Within PET-OMat-S (machine-learned potential), the (010) surface of TiTa (space group Cmmm) (9.2 Å film) is found to have a surface energy of 1.82 J/m2.
The (11-20) surface of rhombohedral Al2CTe (space group R3m, No. 160) (film thickness 3.6 Å) was studied in PBEsol, where its surface energy equals 0.56 J/m2.
Within CHGNet 0.3.0 (machine-learned potential), the (10-10) surface of NiAs-type CrTe (film thickness 14.0 Å) is found to have a surface energy of 0.15 J/m2.
Within EAM (force field), the (11-20) surface of rhombohedral Al5Ni2 (space group R-3m, No. 166) (film thickness 7.0 Å) is found to have a surface energy of 1.35 J/m2.
Within PBE, the (010) surface of orthorhombic WCrB2 (space group Amm2, No. 38) (film thickness 9.1 Å) (remark: doubtful) is found to have a surface energy of 3.87 J/m2.
The (10-10) surface of wurtzite MgTe (film thickness 4.0 Å) was studied in PBE, where its surface energy equals 0.25 J/m2.
The (110) surface of tetragonal Sn4PbSeTe4 (space group I4mm, No. 107) (film thickness 9.6 Å) was studied in PET-MAD-S 1.6 (machine-learned potential), where its surface energy equals 0.24 J/m2.
Within PBEsol, the (100) surface of tetragonal Ga2InPAs2 (space group I-4m2, No. 119) (film thickness 4.0 Å) is found to have a surface energy of 0.54 J/m2.
The (010) surface of monoclinic Zr2HfN3 (space group C2/m, No. 12) (film thickness 4.8 Å) was studied in optB88-vdW (remark: doubtful: it includes the strain energy of another functional's geometry), where its surface energy equals 3.12 J/m2.
The (11-20) surface of trigonal Al3SbAs2 (space group P3m1, No. 156) (film thickness 6.3 Å) was studied in PBE, where its surface energy equals 0.63 J/m2.
Within PBEsol, the (010) surface of demicheleite-(I) (BiSI) (film thickness 8.4 Å) is found to have a surface energy of 0.32 J/m2.
Within PET-OMat-S (machine-learned potential), the (010) surface of TiPdSi2 (space group P21/m) (7.0 Å film) is found to have a surface energy of 1.27 J/m2.
Within MACE-MPA-0 (machine-learned potential), the (001) surface of Ruddlesden-Popper Ba2SnO4 (space group I4/mmm) (19.9 Å film) is found to have a surface energy of 0.52 J/m2.
Within LDA, the (001) surface of ε-FeSi (space group P213) (11.2 Å film) (remark: doubtful: it includes the strain energy of another functional's geometry) is found to have a surface energy of 2.87 J/m2.
The (10-10) surface of wurtzite ZnS (space group P6_3mc, No. 186) (film thickness 6.6 Å) was studied in PBEsol, where its surface energy equals 0.47 J/m2.
Within EAM (force field), the (001) surface of cubic Na (space group Pm-3n, No. 223) (film thickness 14.1 Å) is found to have a surface energy of 0.16 J/m2. In the lab, Na (Im-3m) shows a mean surface energy of 0.28 J/m².
The (11-20) surface of BaTlSiH (space group P3m1) (9.0 Å film) was studied in PBEsol, where its surface energy equals 0.72 J/m2.
Within PET-OMAD-S (machine-learned potential), the (100) surface of TaSiAs (space group P4/nmm) (8.7 Å film) is found to have a surface energy of 2.05 J/m2.
Within PBEsol, the (100) surface of tetragonal MoNb3CN2 (space group I4mm, No. 107) (film thickness 4.4 Å) is found to have a surface energy of 1.63 J/m2.
Within r2SCAN, the (010) surface of monoclinic ordered Ge0.5Si0.5O2 (space group P2_1/c, No. 14) (film thickness 8.7 Å) (remark: doubtful: it includes the strain energy of another functional's geometry) is found to have a surface energy of 1.26 J/m2.
The (110) surface of cubic CdO (space group Fm-3m, No. 225) (film thickness 11.8 Å) was studied in PBEsol (remark: doubtful: it includes the strain energy of another functional's geometry), where its surface energy equals 1.35 J/m2. As measured, CdO (Fm-3m) has a mean surface energy of 0.5 J/m² (rough surface enthalpy from heat of dissolution of powder, heat of solution calorimetry).
Within PBE, the (100) surface of orthorhombic MgGeN2 (film thickness 5.5 Å) (remark: doubtful: it includes the strain energy of another functional's geometry) is found to have a surface energy of 1.52 J/m2.
The (311) surface of Al (space group Fm-3m) (10.9 Å film) was studied in WC (remark: doubtful: it includes the strain energy of another functional's geometry), where its surface energy equals 1.10 J/m2. When Al (Fm-3m) is measured, the mean surface energy is 0.98 J/m² (crystal-vapor).
The (001) surface of C49 HfSi2 (space group Cmcm, No. 63) (film thickness 5.5 Å) was studied in MACE-MPA-0 (machine-learned potential), where its surface energy equals 1.87 J/m2.
Within PBEsol+D3(BJ), the (11-20) surface of hexagonal CuAu (space group P-6m2, No. 187) (film thickness 4.3 Å) (remark: doubtful: it includes the strain energy of another functional's geometry) is found to have a surface energy of 2.36 J/m2.
Within MACE-MPA-0 (machine-learned potential), the (111) surface of L12 GaNi3 (film thickness 8.1 Å) is found to have a surface energy of 1.83 J/m2.
Within SevenNet-0 (machine-learned potential), the (010) surface of orthorhombic CoB4 (space group Pnnm, No. 58) (film thickness 5.3 Å) is found to have a surface energy of 3.29 J/m2.
The (11-20) surface of trigonal ordered Mg0.5Zn0.5Se (space group P3m1, No. 156) (film thickness 6.1 Å) was studied in PBE (remark: doubtful: it includes the strain energy of another functional's geometry), where its surface energy equals 0.34 J/m2.
Within PBE, the (111) surface of fcc Ru (film thickness 4.4 Å) (remark: doubtful: it includes the strain energy of another functional's geometry) is found to have a surface energy of 2.27 J/m2.
The (110) surface of β-Ga2O3 (space group C2/m) (6.0 Å film) was studied in PBE (remark: doubtful: the cells may differ in a second way, such as a distortion that only some of them made, so their differences needn't come from the stated change), where its surface energy equals 0.99 J/m2.
The (11-20) surface of LiBC (space group P63/mmc) (4.1 Å film) was studied in LDA (remark: doubtful: it includes the strain energy of another functional's geometry), where its surface energy equals 3.36 J/m2.
Within r2SCAN, the (11-20) surface of rhombohedral TaTiCN (space group R3m, No. 160) (film thickness 6.1 Å) (remark: doubtful: it includes the strain energy of another functional's geometry) is found to have a surface energy of 3.22 J/m2.